Simulation summary

Zn3Te2S in P21 / r2SCANh / formation energy: -0.72 eV per atom